Computed values

When thermal ALD of TiN on N/Ti-terminated TiN(100) using TiCl4 and then NH3 (doses: 10 Pa for 2 s then 100 Pa for 10 s, with 5 s purges) is calculated with a mean-field microkinetic model on rev-vdW-DF2 (worse than guessing on published processes) (remark: this model missed its lab check; the model lacks some of a nitride's states, so a lack of growth may be false; whether it grows is reversed if a metal atom can join or leave the film with one halogen; no growth of TiN; that may be false, as this functional puts deposition too far uphill), the net number of N atoms deposited per unit area per cycle at 100 °C is 0.00 atoms/nm², the net number of Ti atoms deposited per unit area per cycle at 100 °C is 0.00 atoms/nm², the net number of N atoms deposited per unit area per cycle at 200 °C is 0.00 atoms/nm², the net number of Ti atoms deposited per unit area per cycle at 200 °C is 0.00 atoms/nm², the net number of N atoms deposited per unit area per cycle at 300 °C is 0.00 atoms/nm² and the net number of Ti atoms deposited per unit area per cycle at 300 °C is 0.00 atoms/nm².
When a thermal Ta(CH3)3Cl2/N2H4 ALD process for TaN on the N-terminated (10-11) face of ε-TaN (doses: 10 Pa for 2 s then 100 Pa for 10 s, with 5 s purges) is calculated with a mean-field microkinetic model on r2SCAN+rVV10//rev-vdW-DF2 (worse than guessing on published processes) (remark: this model missed its lab check; the model lacks some of a nitride's states, so a lack of growth may be false; growth from the precursor alone may be false; the model has no sink for the precursor's carbon, so any that stays limits growth; self-limited growth, off the film's composition, with solid C favoured), the net number of N atoms deposited per unit area per cycle at 300 °C is 0.29 atoms/nm², the net number of Ta atoms deposited per unit area per cycle at 300 °C is 0.19 atoms/nm², the net number of N atoms deposited per unit area per cycle at 400 °C is 2.4 atoms/nm² and the net number of Ta atoms deposited per unit area per cycle at 400 °C is 1.6 atoms/nm².